First-principles data

MGGAC predicts that Al6 Cu2 Ru1 (space group No. 164) has a density of states within about 0.4 eV of the Fermi level of 0.367 states/eV per atom.
PBEsol gives Cu1 In1 Pd4 (space group No. 12) a density of states within about 0.4 eV of the Fermi level of 0.593 states/eV per atom.